amorphous Ga-Zn-O with Ga:Zn = 1:2, Zn atom (bonded to 5 O; 3.90 Å from the defect) at an O vacancy holding one H (charge +1; as H on metal; the missing O was bonded to 1 Ga and 3 Zn; nearest metals Ga at 1.7 Å, Zn at 2.2 Å, Zn at 2.3 Å, Zn at 2.6 Å and Zn at 3.4 Å); LAK on r²SCAN geometries (remark: such values missed their lab check; a learned potential made the glass); C_Q(⁶⁷Zn): -23.9 MHz
amorphous In-Zn-O with In:Zn = 1:5, Zn atom (neighbours O at 1.88, 2.03 and 2.20 Å; H at 1.56 Å; nearest metal Zn at 2.59 Å; 1.56 Å from the defect) at an O vacancy holding one H (charge -1; as H on metal; the missing O was bonded to 1 In and 3 Zn; nearest metals Zn at 1.6 Å, Zn at 1.9 Å, In at 2.1 Å, Zn at 2.5 Å and Zn at 3.1 Å); DFT-r2SCAN (remark: such values missed their lab check; a learned potential made the glass; it may ionize in a larger cell; metals trap two of the electrons, and in HSE06 such forms are almost never as stable as charge +1; the sign means little, as η is near 1); C_Q(⁶⁷Zn): 36.0 MHz; EFG tensor asymmetry: 0.99
amorphous Ga-Zn-O with Ga:Zn = 1:5, Zn atom (bonded to 4 O; to 3 O without the defect; 2.45 Å from the defect) at interstitial H (charge -1; as a hydroxyl; nearest metals Zn at 2.3 Å, Zn at 2.4 Å, Zn at 2.5 Å, Ga at 2.5 Å and Zn at 2.7 Å); HSE06 on r²SCAN geometries (remark: such values missed their lab check; a learned potential made the glass; metals trap two of the electrons, and in HSE06 such forms are almost never as stable as charge +1; includes a lasting rearrangement of the glass); C_Q(⁶⁷Zn): 40.7 MHz
amorphous In-Zn-O with In:Zn = 5:1, Zn atom (bonded to 4 O at 1.85 to 2.00 Å), defect-free, quenched sample 4; r²SCAN with semicore states (remark: such values missed their lab check; a learned potential made the glass); C_Q(⁶⁷Zn): 25.5 MHz